First-principles data

TASK run on Ni2Ga2Al (P-3m1), (11-20) surface plane, film thickness 6.0 Å finished: vacuum work function = 4.60 eV
PBEsol run on Sc3NiZn2 (Cmmm), (010) surface, 20.6 Å film finished: vacuum work function = 3.95 eV